According to PBEsol ΔSCF on r2SCAN+rVV10 geometries, a C atom (in C8H10O2Ru; bonded to 2 H, C and Ru; one of 2 alike) of the adsorbed product of the step Ru(dmbd)(CO)3 → Ru(dmbd)(CO)2* + CO* (dmbd = 2,3-dimethylbutadiene) on clean W(110) (coverage 0.88 × 10¹⁴ cm⁻²) (remark: its lab check passed, but had no case like this; the product may have lower forms) has a core-level C 1s binding energy (from the Fermi level, calibrated to one measured line) of 283.46 eV. According to harmonic transition-state theory on r2SCAN+rVV10//rev-vdW-DF2, the splitting of surface-bound IrF into adsorbed iridium and fluorine atoms on Ir(211) (remark: the same calculation in rev-vdW-DF2 missed its lab check on barriers) has a log10 of the forward rate constant in s⁻¹ (200 °C) of 3.8, a log10 of the forward rate constant in s⁻¹ (300 °C) of 5.4, a log10 of the forward rate constant in s⁻¹ (400 °C) of 6.4 and a log10 of the backward rate constant in s⁻¹ (300 °C, per site at unit coverages) of 8.7. At the PBE0-D3(BJ) level, the gas-phase reaction TaEtF4 → TaHF4 + C2H4 shows a magnitude of the transition state's imaginary frequency of 342 cm-1, a C-H distance in the transition state (breaking bond) of 1.719 Å, a Ta-C distance in the transition state (breaking bond) of 2.439 Å and a Ta-H distance in the transition state (forming bond) of 1.806 Å. At the PBEsol on HSE06 geometries level, N_i in monoclinic ZrO2 (P2_1/c) (charge +2, spin 1/2, about C1 symmetry, nucleus: Zr with 7 O at 2.04 to 2.46 Å, 3.3 Å from the atom with the most spin) shows a quadrupole coupling eQVzz/h of ⁹¹Zr of -39.7 MHz and a net spin on the atom (in its Voronoi cell) of 0.011 electrons. According to PBEsol on rescaled r2SCAN geometries, a free-standing 0.83 nm diameter [110] nanowire of Ta (Im-3m) (longitudinal transport at 300 K, 14 atoms per period) (remark: not checked against measurements; functionals differ widely on its moments) has a ballistic conductance (Fermi level shifted by -0.2 eV) of 5.74 G₀, a ballistic conductance (Fermi level shifted by -0.1 eV) of 5.15 G₀, a ballistic conductance (Fermi level shifted by +0.1 eV) of 7.06 G₀ and a ballistic conductance (Fermi level shifted by +0.2 eV) of 6.51 G₀. At the ωB97M-V/SMD//B3LYP-D4 level, the second transition state in the aqueous cleavage of the Si-N bond of SiH(NH2)2-NHSiH3 (a cluster model of hydrogen-rich nitride or polysilazane) by acid hydrolysis with H3O⁺ (3 further explicit waters, etchant at 1 mol/L, associative path; at this point: H transfer) shows a Si-N Wiberg bond order (bond to the leaving group) of 0.77, an intrinsic atomic orbital charge on the central Si of 1.51 e and an intrinsic atomic orbital charge on the leaving N of -1.18 e. According to r2SCAN+rVV10, hexafluoroacetylacetone (enol) adsorbed on amorphous Si3N4 with 4.3 NH2 and 4.3 NH per nm² (coverage 0.86 per nm², intact) (remark: one small patch, and a learned potential made the glass; the surface is metastable, as it has a lower form; at best metastable, as a reacted form is lower in r2SCAN+rVV10) has a deformation energy of the surface of 0.04 eV, a deformation energy of the adsorbate of 0.09 eV, an interaction energy of the deformed adsorbate and surface of -0.92 eV and a nonlocal dispersion term of the adsorption energy of -0.54 eV. At the HISS level, an As vacancy near the interface of Al2O3 on cation-terminated In0.5Ga0.5As(001) (4.8 Å into the In0.5Ga0.5As from interface 2, the lower cation-terminated (001) face of In0.5Ga0.5As against Al2O3, at a site bonded to 2 Ga + 2 In, Fermi level at the VBM of In0.5Ga0.5As, against grey As) (remark: one site in one model; not checked against measurements) shows a formation energy (charge +3) of 2.46 eV, a formation energy (charge +2) of 2.75 eV, a formation energy (charge +1) of 2.43 eV and a formation energy (charge -1) of 4.30 eV. According to DD-PBE0 on HSE06 geometries, Ir_Si in alpha-quartz SiO2 (charge -3, spin 1, about C1 symmetry, nucleus: O with 1 Si at 1.56 Å and 1 Ir at 2.00 Å, 2.0 Å from the atom with the most spin) (remark: the ground state is unsure) has an isotropic ¹⁷O hyperfine coupling a of 0.77 MHz, an axial ¹⁷O hyperfine coupling b (A∥ = a + 2b) of -4.31 MHz, a quadrupole coupling eQVzz/h of ¹⁷O of -5.41 MHz and a net spin on the atom (in its Voronoi cell) of 0.063 electrons. At the ωB97M-V//ωB97X-D3(BJ) level, the reaction of TiI4 with HCOOH to form Ti(HCOO)I3 and HI in the gas phase (remark: this method missed its lab check on transition metals' reaction enthalpies) shows a reaction enthalpy at 298 K of 9.1 kJ/mol, a Gibbs energy of reaction at 100 °C and 1 bar of 8.9 kJ/mol, a Gibbs energy of reaction at 200 °C and 1 bar of 8.6 kJ/mol, a Gibbs energy of reaction at 300 °C and 1 bar of 8.0 kJ/mol and a Gibbs energy of reaction at 400 °C and 1 bar of 7.3 kJ/mol. At the rev-vdW-DF2//r2SCAN+rVV10 level, the reaction Hf* + 4 Cl* + 4 CH3OH(g) → Hf vacancy + Hf(OCH3)4(g) + 4 HCl(g) at a top Hf atom (originally bonded to 4 O and 3 Cl) on chlorinated monoclinic HfO2(-111), with 9.2 Cl per nm² (1.31 nm² cell) (remark: r2SCAN+rVV10 missed its lab check on which materials etch; includes the strain of a crowded layer; may include a rearrangement of the surface) shows an overall reaction energy per atom removed of 1.73 eV. According to PBEsol ΔSCF on r2SCAN+rVV10 geometries, a surface O atom (bonded to Ru, and to W of the adsorbate; 0.8 Å above the adsorbate-free surface's top heavy atom) beside intact adsorbed WF6 on Ru(0001)-(2×2) with 0.25 ML of O in hcp sites (coverage 0.99 × 10¹⁴ cm⁻²) (remark: its lab check passed, but had no case like this; partly dissociated, with a bond stretched by over 18%; a bond of the surface opens) has a core-level O 1s binding energy (from the Fermi level, calibrated to one measured line) of 530.37 eV. According to PBEsol, the band of the As-H stretch of AsH bonded to As and two Ga (4 modes per cell) on GaAs(100)-(2×2), ending in As dimers with one H each (simulation cell of 1.3 nm²) (remark: not checked against measurements) has an infrared intensity (per cell, field normal to the surface) of 31 km/mol. At the r2SCAN+rVV10 level, one Sb adatom on free-standing graphene with a V2(H)4 divacancy, i.e. one H bonded to each of the 4 rim atoms (at the saddle point for penetration through the sheet) shows a distance from the sheet's mid-plane of 0.00 Å, a Bader charge of Sb of 1.24 e, a Hirshfeld moment of Sb of 0.76 μB, a net spin moment of 1 μB, a shortest Sb-C distance of 2.19 Å and a deformation energy of the sheet of 6.12 eV. At the ωB97M-V//ωB97X-D3(BJ) level, the gas-phase dissociative ionization e⁻ + Si(CH2Ph)F3 → Si(CH2Ph)F2⁺ (rearranged) + F + 2 e⁻ (remark: not checked against measurements) shows a thermochemical threshold energy at 0 K of 13.69 eV. At the HSE06 on r2SCAN geometries level, an O vacancy (charge +1; the missing O was bonded to 2 In, 1 Ga and 1 Zn; nearest metals In at 1.7 Å, In at 1.9 Å, Ga at 2.2 Å, Zn at 3.0 Å and Ga at 3.4 Å) in amorphous In-Ga-Zn oxide (In:Ga:Zn = 3:1:2) (remark: not checked against measurements; a learned potential made the glass; it may ionize in a larger cell; this form is never the stable one in HSE06) shows a standard deviation of the whole ESR pattern from In, Ga and H hyperfine splittings of 355.2 mT, a standard deviation of the whole ESR pattern from In, Ga and H hyperfine splittings (without the nucleus that adds most) of 104.5 mT and a participation ratio of the spin (as a share of a cell of about 170 atoms) of 0.046. According to HSE06 on r2SCAN geometries, an In atom (neighbours O at 2.06, 2.06, 2.11 and 2.14 Å; nearest metal Ga at 3.02 Å; 2.18 Å from the defect) at an O vacancy (charge +1; the missing O was bonded to 3 In; nearest metals In at 1.9 Å, In at 2.0 Å, In at 2.2 Å, Zn at 3.1 Å and In at 3.2 Å) in amorphous InGaZnO4 (remark: not checked against measurements; a learned potential made the glass; it may ionize in a larger cell; this method's Ga and In couplings were 30 to 70% too small in two measured radicals; the isotropic part lacks core polarization; this form is never the stable one in HSE06) has an isotropic ¹¹⁵In hyperfine coupling of 262 MHz, a principal ¹¹⁵In hyperfine value (smallest in size) of 252 MHz, a principal ¹¹⁵In hyperfine value (middle in size) of 254 MHz and a principal ¹¹⁵In hyperfine value (largest in size) of 280 MHz. At the r2SCAN level, an In atom (neighbours O at 2.08, 2.08, 2.18, 2.18 and 2.55 Å; nearest metal Zn at 3.18 Å; 4.01 Å from the defect) at an O vacancy (charge +1; the missing O was bonded to 3 In and 1 Ga; nearest metals In at 1.9 Å, In at 2.0 Å, Ga at 2.4 Å, In at 2.8 Å and Zn at 3.3 Å) in amorphous In-Ga-Zn oxide (In:Ga:Zn = 2:1:1) (remark: not checked against measurements; a learned potential made the glass; it may ionize in a larger cell; this method's Ga and In couplings were 30 to 70% too small in two measured radicals; the isotropic part lacks core polarization; this form is never the stable one in HSE06) shows an isotropic ¹¹⁵In hyperfine coupling of 101 MHz, a principal ¹¹⁵In hyperfine value (smallest in size) of 100 MHz, a principal ¹¹⁵In hyperfine value (middle in size) of 100 MHz and a principal ¹¹⁵In hyperfine value (largest in size) of 104 MHz. According to RPBE on r2SCAN+rVV10 geometries, an MFM capacitor at V = 0 (film: Pca21 Hf0.5Zr0.5O2 (001), both electrodes: W (110)) (8 cation planes thick, ordered alloy, bcc W strained to fit the film, abrupt single-domain model, polarization counted from cubic fluorite, with 1 O removed for each outermost cation at its top interface, polarized toward the top interface) (remark: not checked against measurements) has a shift of the top interface's electron barrier from the stoichiometric interface's of -1.28 eV. According to LAK, BaPd5 (P6/mmm) (r2SCAN-optimized geometry) has a ballistic conductance per area (across the (0001) plane) of 0.733 ×10¹⁵ S/m², a ballistic conductance per area (across the (10-10) plane) of 0.507 ×10¹⁵ S/m², a ballistic conductance per area (across the (11-20) plane) of 0.510 ×10¹⁵ S/m² and a ballistic conductance per area (across the (10-11) plane) of 0.708 ×10¹⁵ S/m². At the r2SCAN level, O_i in a-In-Ga-O (In:Ga = 3:1) (charge -1, with O bonded to In at 2.19 Å, In at 2.31 Å, In at 2.31 Å, In at 2.51 Å) (remark: a learned potential made the glass) shows a Bader charge of that O of -1.01 e. According to LAK on r2SCAN geometries, an In atom (neighbours O at 2.06, 2.10, 2.10, 2.12 and 2.27 Å; nearest metal Zn at 2.99 Å; 5.24 Å from the defect) at an O vacancy (charge +1; the missing O was bonded to 2 Ga and 1 Zn; nearest metals Ga at 1.8 Å, Zn at 2.1 Å, Ga at 2.2 Å, Zn at 2.8 Å and Ga at 3.2 Å) in amorphous In-Ga-Zn oxide (In:Ga:Zn = 2:3:1) (remark: a learned potential made the glass; it may ionize in a larger cell; this form is never the stable one in HSE06) has a net s spin on the atom (in its PAW sphere) of 0.005 electrons, a net p spin on the atom (in its PAW sphere) of 0.003 electrons and a net d spin on the atom (in its PAW sphere) of 0.001 electrons. According to ωB97X-D3(BJ), the gas-phase reaction MoOCl4 + cyclo[OSiH2OSiH2] → MoO(OSiH2OSiH2Cl)Cl3 (second reactant: a molecular model of a siloxane ring of two Si; surface modeled: silica) (remark: the new group bends back onto the metal, which a surface may not allow) has a Hirshfeld charge on the Mo in the product of 0.86 e and a Hirshfeld charge on the Si at the reaction site in the product of 0.43 e. According to r2SCAN, Se on Si's site next to interstitial N in diamond cubic Si (Fd-3m) (charge +1, Cs symmetry, local vibrational mode: the 3rd highest of 3, mostly of atoms other than the defect's N) has an isotope shift of the harmonic wavenumber (¹⁵N in place of ¹⁴N at the defect's N) of -1.6 cm-1 and an isotope shift of the harmonic wavenumber (³⁰Si in place of ²⁸Si at a Si 1.76 Å from the defect's N) of -10.1 cm-1. According to DD-r2SCAN, Sb on Ga's site in wurtzite GaN (P63mc) (net spin 0 μB at charge +2 and 1 μB at charge +1) has a transition level above valence band (+2/+1) of 2.83 eV and a transition level below conduction band (+2/+1) of 0.86 eV. According to HISS, V_N near the Al2O3/Al0.25Ga0.75N(0001) interface (1.5 Å into the Al0.25Ga0.75N from interface 1, the Ga face, (0001), of Al0.25Ga0.75N against Al2O3, total charge +1, reaction: the N vacancy + H2 → 2 H on its cations) (remark: one path at one site in one model; the H2 is bound to the site; the start is hardly a minimum; not checked against measurements) has a forward barrier of 0.04 eV and a reaction energy (final less initial state) of -1.91 eV. At the r2SCAN+rVV10 level, epitaxial Rh strained to the in-plane lattice of Au(111) (θ = 1 ML) shows a work function of 5.37 eV, a shortest distance from the first layer to substrate Au of 2.77 Å, a Bader charge per atom of the first layer of 0.05 e, a magnitude of the top layer's Hirshfeld spin moment per atom of 1.19 μB and a top layer's d-band centre relative to the Fermi level of -1.39 eV. At the transition-state theory with Eckart tunneling on ωB97M-V//ωB97X-D3(BJ) level, the gas-phase reaction WF6 + Si(OH)2(OSiH3)2 → W(OSi(OH)(OSiH3)2)F5 + HF (second reactant: a molecular model of a geminal silanol; surface modeled: silica) (remark: not checked against measurements) shows a log10 of the reaction probability per collision (100 °C, high-pressure limit) of -13.8, a log10 of the reaction probability per collision (200 °C, high-pressure limit) of -12.3, a log10 of the reaction probability per collision (300 °C, high-pressure limit) of -11.3 and a log10 of the reaction probability per collision (400 °C, high-pressure limit) of -10.6. At the optB88-vdW//rev-vdW-DF2 level, SiH2Cl2/NiSi(111) (Ni/Si termination, acac precoverage 1.9 × 10¹⁴ cm⁻²) (1.54 nm² cell, acac: acetylacetonate) (remark: the same calculation in rev-vdW-DF2 missed its lab check on clean surfaces) shows an adsorption energy (negative if bound) of -0.48 eV. At the rev-vdW-DF2 on r2SCAN+rVV10 geometries level, one tin atom on free-standing monolayer 1H-MoSe2 with a vacancy of one molybdenum and three of its selenium neighbours (cut from the upper face) (remark: the same calculation in r2SCAN+rVV10 missed its lab check) shows a binding energy (at its deepest site, against the free atom, positive if bound) of 3.27 eV and an energy relative to an adatom on the pristine sheet (at its deepest site) of -2.16 eV. According to RPBE on r2SCAN geometries, gold interstitial in amorphous W2C (seeded in the largest open-volume sites and relaxed, site-averaged) (remark: the same calculation in r2SCAN missed its lab check; a learned potential made the glass; the glass settled further at some sites; single hops understate the barrier to diffusion) has a barrier of the easiest single hop of 1.99 eV and a solution energy at the easiest hop's saddle (against bulk Au) of 4.15 eV. According to PBEsol + Landauer transport, the bcc Mo(110) / 3.6 O atoms per nm² / bcc Mo(110) junction (listed from the bottom up, close-packed rows parallel) (remark: the same calculation in r2SCAN missed its lab check on sharp joins of pure metals; an idealized interface) has a specific resistance of 0.357 fΩ m², a mean electron reflection probability of 29.9 % and a Landauer conductance per area of 0.8372 ×10¹⁵ S/m².